monoclinic ZrO2 (space group P21/c), Tc on Zr's site, charge -1, spin 1, about C1 symmetry, nucleus: Zr with 7 O at 2.06 to 2.28 Å, 3.34 Å from the atom with the most spin; PBEsol on HSE06 geometries (remark: not checked against measurements); e²qQ/h (⁹¹Zr): -27.2 MHz